compound, space group, system, method, remark, result
TiNbZn2, P4/mmm, +2% uniaxial strain along [100], rev-vdW-DF2, without LO-TO splitting, top zone-centre optical mode 281 cm^-1
C2Hf4SeSn, No. 187, -, r2SCAN meta-GGA, -, volumetric mass density 11.68 g/cm³; mean nearest-neighbour distance 2.446 Å; cell parameter a 3.387 Å; lattice parameter c 13.39 Å; avg. NN distance at the Hf site (3 neighbors) 2.292 Å
GeSe, No. 166, "+1.2% shear, axes [1-100] and [11-20]", r²SCAN+rVV10, -, wavenumber of the lowest-lying optical phonon at the Brillouin zone centre (negative if imaginary) 68.63 cm^-1
CeH6NaOs, No. 216, under 8 GPa pressure, r2SCAN meta-GGA, -, magnetic moment 0.11 μB/atom
ordered Zn0.5Cd0.5O, No. 123, +1.2% strain applied along the [001] axis, DFT (PBEsol), -, V/N 11.5 Å3/atom
GaCl2I, C2/m, -, HSE06+D3, -, calculated bandgap 4.15 eV
CdSe2TeZn2, No. 36, -, HSE06 hybrid DFT, -, calculated bandgap 2.00 eV
Bi2S2ICl, Pm, -, HSEsol, doubtful: it includes the strain energy of another functional's geometry, energy relative to the composition-weighted average of BiSCl and BiSI in their P3m1 forms 0.361 meV atom⁻¹